Task: estimate the r²SCAN with semicore states result for an O atom (bonded to 1 In, 1 Ga and 2 Zn at 1.87 to 2.19 Å) in amorphous In-Ga-Zn-O (In:Ga:Zn = 2:1:2) (defect-free quenched configuration #7) (remark: such values missed their lab check; a learned potential made the glass).
Answer: quadrupole coupling C_Q of ¹⁷O 2.16 MHz

Q: What does a collision-limit estimate on r²SCAN-D4//PBE0-D3(BJ) give for the gas-phase reaction Cu(hfac)(CNMe) → Cu(hfac) + CNMe (CNMe: methyl isocyanide, hfac: hexafluoroacetylacetonato) (remark: not checked against measurements)?
A: The log10 of an upper bound on the high-pressure rate constant in s⁻¹ (200 °C) is -7.8, the log10 of an upper bound on the high-pressure rate constant in s⁻¹ (300 °C) is -3.3 and the log10 of an upper bound on the high-pressure rate constant in s⁻¹ (400 °C) is -0.2.

Q: What does DFT-r2SCAN give for Cd(Sr) in cubic STO [Pm-3m]?
A: The Bader charge of the Cd atom (defect charge +2) is 1.38 e and the Bader charge of the Cd atom (defect charge 0) is 1.36 e.

Task: estimate the PBEsol ΔSCF on r²SCAN geometries result for the Va(O)–N(O) pair in hafnium silicate (HfSiO4) [I41/amd] (charge +3, atom: O with 1 N at 1.57 Å, 1 Si at 1.72 Å and 1 Hf at 2.16 Å, 1.6 Å from the defect) (remark: such values missed their lab check).
Answer: core-level O 1s binding-energy shift (relative to the perfect crystal) 2.90 eV

Task: estimate the binary-encounter-Bethe (BEB) theory on Hartree-Fock orbitals with an ωB97M-V threshold result for gaseous Te(OiPr)2 (name: diisopropoxotellurium) (remark: not checked against measurements).
Answer: total electron-impact ionization cross section at 10 eV 0.630 Å², total electron-impact ionization cross section at 12 eV 1.26 Å², total electron-impact ionization cross section at 15 eV 3.04 Å², total electron-impact ionization cross section at 20 eV 7.84 Å², total electron-impact ionization cross section at 30 eV 15.2 Å² and total electron-impact ionization cross section at 50 eV 21.5 Å²

Q: What does ωB97X-D3(BJ) give for the gas-phase oxidative addition of PH3 to Ru(CO)3 to form RuH(PH2)(CO)3?
A: The Hirshfeld charge on the Ru in the first reactant is 0.20 e, the P-H distance (reacting bond in the second reactant) is 1.42 Å, the P-H Mayer bond order (reacting bond in the second reactant) is 0.98 and the Hirshfeld charge on the P in the second reactant is 0.02 e.

Q: What does DFT-r2SCAN give for the In-doped (11-24)[1-100] symmetric tilt GB in hcp Ru (1 solute atom per 0.65 nm²) (remark: this method missed its lab check)?
A: The segregation energy from a substitutional site in bulk Ru (negative if bound) (most stable site) is -1.31 eV.

Q: What does HISS give for extra O atom at an interstitial site near the amorphous SiO2/amorphous InGaZnO4 interface (defect 5.7 Å deep in amorphous InGaZnO4 from interface 1, attached to 1 In, 1 O and 1 Zn when its charge is +2, to 2 Ga, 1 In and 1 Zn when it is -2) (remark: one site in one model; a metastable level in HSE06; includes a wider rearrangement of the stack; the defect moves or rebonds away from this site; not converged with the cell's size; its depth differs with its charge; the same calculation in HSE06 missed its lab check)?
A: The transition level above valence band of amorphous InGaZnO4 (-1/-2) is 1.82 eV.